optB88-vdW//rev-vdW-DF2 run on adlayer of acac on Ni-terminated δ-Ni2Si(100) (axes b < a < c), 1.05 nm² cell, acac: acetylacetonate (remark: not checked against measurements; a forced packing, past saturation) finished: mean formation energy per adsorbate (4.8 per nm², against CH4(g), H2O(g) and H2(g)) = 4.90 eV